Simulation summary

Experiment gives unstrained Zr2La2O7 (pyrochlore, Fd-3m) a density of 6.05 g/cm³ (ceramic, theoretical X-ray density, XRD lattice constant). Within HSE06, Zr2La2O7 pyrochlore (ε_biax = -1% in the (001) plane) is found to have a density of 6.138 g/cm³, a mean distance to the nearest neighbour of 2.155 Å, a shortest distance from O to its first shell of neighbours of 2.087 Å, a longest distance from O to its first shell of neighbours of 2.325 Å and a strain normal to the (001) plane of 0.794 %.

Within PBEsol, ZnRu4Sc3 [R-3m, rhombohedral] is found to have a density of 8.265 g/cm³, a mean distance to the nearest neighbour of 2.639 Å, a lattice constant a of 4.412 Å and a mean distance from the Ru site to its first shell of neighbours of 2.823 Å.

Within r2SCAN, Ag5Li4 [I4/mmm] is found to have a density of 5.923 g/cm³, a mean distance to the nearest neighbour of 2.792 Å, a lattice constant a of 3.373 Å, a lattice constant c of 27.94 Å and a mean distance from the Li site to its first shell of neighbours of 2.980 Å.

PtMoTi2 [P4/mmm, tetragonal] was studied in r2SCAN, where its density equals 10.30 g/cm³, its mean distance to the nearest neighbour equals 2.710 Å, its lattice constant a equals 3.168 Å, its lattice constant c equals 6.213 Å and its mean distance from the Pt site to its 14 nearest neighbours equals 2.926 Å.

Experiment gives TaP (NbAs type, I41md) a density of 10.9 g/cm³. TaP [P-62m, hexagonal] was studied in r2SCAN, where its density equals 9.844 g/cm³, its mean distance to the nearest neighbour equals 2.429 Å, its lattice constant a equals 6.194 Å, its lattice constant c equals 3.228 Å and its mean distance from the P site to its 5 nearest neighbours equals 2.486 Å.

Within PBEsol, PtAu3Pd3Al [C2/c] is found to have a density of 15.32 g/cm³, a mean distance to the nearest neighbour of 2.732 Å, a lattice constant a of 5.628 Å, a lattice constant b of 15.52 Å, a lattice constant c of 5.621 Å and a β of the conventional cell of 91.53 °.

Re3Cr2 [P4/mmm] was studied in r2SCAN, where its density equals 16.43 g/cm³, its mean distance to the nearest neighbour equals 2.576 Å, its lattice constant a equals 2.974 Å, its lattice constant c equals 15.15 Å and its mean distance from the Re site to its first shell of neighbours equals 2.726 Å.

Within r2SCAN, Cd6Si2NF [Fm-3m, cubic] is found to have a density of 6.540 g/cm³, a mean distance to the nearest neighbour of 2.465 Å, a lattice constant a of 9.188 Å and a mean distance from the Cd site to its 2 nearest neighbours of 2.297 Å.

Within r2SCAN, La4GeP2Se [Imma, orthorhombic] is found to have a density of 5.555 g/cm³, a mean distance to the nearest neighbour of 3.034 Å, a lattice constant a of 8.651 Å, a lattice constant b of 8.679 Å and a lattice constant c of 12.25 Å.

Within PBEsol, BaScAgTe3 [Cmcm] is found to have a density of 6.356 g/cm³, a mean distance to the nearest neighbour of 2.889 Å, a lattice constant a of 4.367 Å, a lattice constant b of 14.63 Å, a lattice constant c of 11.01 Å and a mean distance from the Ba site to its 10 nearest neighbours of 3.580 Å.

Within PBEsol, Au2Cu7 [P-31m, trigonal] is found to have a density of 12.04 g/cm³, a mean distance to the nearest neighbour of 2.534 Å, a lattice constant a of 4.600 Å, a lattice constant c of 6.313 Å and a mean distance from the Cu site to its 12 nearest neighbours of 2.621 Å.

Within r2SCAN, AgRe2 [Fmmm, orthorhombic] is found to have a density of 16.83 g/cm³, a mean distance to the nearest neighbour of 2.619 Å, a lattice constant a of 2.884 Å, a lattice constant b of 4.540 Å, a lattice constant c of 14.47 Å and a mean distance from the Re site to its 14 nearest neighbours of 2.901 Å.